Computed values

Calculations on hexagonal Nb<sub>2</sub>W<sub>3</sub>C<sub>2</sub>N<sub>3</sub> (P-6m2) with r2SCAN yield a unit-cell edge length a of 2.932 Å, a cell length c of 14.31 Å, a density of 12.52 g/cm^3, an average nearest-neighbor distance of 2.183 Å, a min. N–1NN distance of 2.179 Å and a distance from nitrogen to the furthest atom in its first coordination sphere of 2.241 Å.